With LAK on r2SCAN geometries, we obtain for a Zn atom (bonded to 4 O; 3.37 Å from the defect) at an O vacancy holding two H (charge 0; as two H on metals; the missing O was bonded to 4 Zn; nearest metals Zn at 1.9 Å, Zn at 2.0 Å, Zn at 2.1 Å, Zn at 2.1 Å and Zn at 3.7 Å) in a-In–Ga–Zn–O with cation ratio In:Ga:Zn = 1:1:4 (remark: such values missed their lab check; a learned potential made the glass; includes a lasting rearrangement of the glass) a quadrupole coupling C_Q of ⁶⁷Zn of -18.3 MHz.